Computed values

DFT (r2SCAN) predicts that gamma-calcium sulfate in P6₄22 has a S 3p electron count per atom (filled states) of 1.2, a sulfur 3p band centre (filled states only, valence band top at zero) of -6.00 eV, an O 2p electron count per atom (filled states) of 5.0 and an oxygen 2p band centre (filled states only, valence band top at zero) of -2.70 eV. DFT (r2SCAN) gives ordered Ba₀.₁₂₅Ca₀.₈₇₅ in Fm-3m a logarithmic volume derivative of the magnetic moment of 0.71 and a bulk modulus of 15.4 GPa. DFT (r2SCAN) gives Pt6CuAl in P4/mmm a density of states at the Fermi level of 0.95 per eV per atom. r2SCAN+rVV10 predicts that C10H8N2O4Zn in P-1 has an electric field gradient V_zz at Zn of -3.40 ×10²¹ V/m², an asymmetry parameter of the electric field gradient at Zn of 0.41, a magnitude of C_Q(Zn) of 10.0 MHz and a highest-frequency Zn NQR line of 2.92 MHz.